First-principles data

Calculations on VTe (Cmcm, no. 63) (+2% biaxial strain in the (001) plane, other dimensions held) with MACE-MPA-0+D3(BJ) (machine-learned potential) yield an E_strained − E_unstrained of 8.245 meV/atom and a mean biaxial stress (tension positive) of 3.096 GPa.
With r²SCAN, we obtain for Ga2Al4AsBi5 (P3m1) (-2% biaxial strain in the (11-20) plane) an E_strained − E_unstrained of 7.317 meV/atom and a mean biaxial stress (tension positive) of -2.000 GPa.
With PET-OMat-S (machine-learned potential), we obtain for ZnSnCl6 (R-3, no. 148) (+1.5% biaxial strain in the (0001) plane) an E_strained − E_unstrained of 1.199 meV/atom and a mean biaxial stress (tension positive) of 0.500 GPa.
With PET-OMat-S+D3(BJ) (machine-learned potential), we obtain for Ba4PbSeI2 (P2/m, no. 10) (-4.5% biaxial strain in the (001) plane) an E_strained − E_unstrained of 16.46 meV/atom and a mean biaxial stress (tension positive) of -1.412 GPa.